Computed values

compound  space group  system  functional  remark  result  measured
tetragonal RbMgTlF4  I4mm  (001) biaxial strain, ε∥ = +2.4%, ε⊥ = 0  HSE06+BSE  -  electron–hole binding energy of the lowest direct excitonic state 1.068 eV; energy of the lowest optically active exciton 4.470 eV; refractive index at 589 nm including excitonic effects 1.782  -
tetragonal CsLi2F3  I4/mmm  -  HSE06+BSE  -  electron–hole binding energy of the lowest direct excitonic state 1.551 eV; energy of the lowest optically active exciton 7.854 eV; refractive index at 589 nm including excitonic effects 1.626  -
rhombohedral strontium carbonate (SrCO3)  R32  -  HSE06+BSE  -  electron–hole binding energy of the lowest direct excitonic state 2.733 eV; energy of the lowest optically active exciton 5.503 eV; refractive index at 589 nm including excitonic effects 1.706  SrCO3 (aragonite type, Pnma): refractive index 1.62 (average over the principal directions)
rhombohedral ordered Na0.5K0.5Cl  R-3m  -  HSE06+BSE  -  electron–hole binding energy of the lowest direct excitonic state 1.011 eV; energy of the lowest optically active exciton 5.360 eV; refractive index at 589 nm including excitonic effects 1.732  -
Cs2BiOF5  I4mm  -  G0W0+BSE  -  electron–hole binding energy of the lowest direct excitonic state 3.342 eV  -
tetragonal ordered Hf0.25Zr0.5Ti0.25O2  P-42m  -0.5% equibiaxial strain in (100)  G0W0+BSE  -  electron–hole binding energy of the lowest direct excitonic state 0.618 eV; energy of the lowest optically active exciton 4.832 eV; refractive index at 589 nm including excitonic effects 2.312  -
CaIn2TiO6  R3  at 3 GPa  HSE06+BSE  doubtful: the reference from which the result counts may be unsound  electron–hole binding energy of the lowest direct excitonic state 0.469 eV  -
delafossite CuAlO2  R-3m  +1% uniaxial strain along [0001]  HSE06+BSE  -  electron–hole binding energy of the lowest direct excitonic state 0.655 eV; energy of the lowest optically active exciton 3.598 eV; refractive index at 589 nm including excitonic effects 2.468  -
zinc-blende BeS  F-43m  -  HSE06+BSE  doubtful: the k-points may have missed a band edge, or a crossing of bands  electron–hole binding energy of the lowest direct excitonic state 0.377 eV  -
ferroelectric LiTaO3  R3c  -  HSE06+BSE  -  electron–hole binding energy of the lowest direct excitonic state 0.565 eV; energy of the lowest optically active exciton 5.045 eV; refractive index at 589 nm including excitonic effects 2.282  refractive index 2.176 (single crystal, n0)
monoclinic AlBN2  Cm  +1% equibiaxial strain in (010)  HSE06+BSE  -  electron–hole binding energy of the lowest direct excitonic state 0.599 eV; refractive index at 589 nm including excitonic effects 2.302  -
KAgC2  P42/mmc  -  HSE06+BSE  -  electron–hole binding energy of the lowest direct excitonic state 1.096 eV; energy of the lowest optically active exciton 2.959 eV; refractive index at 589 nm including excitonic effects 2.158  -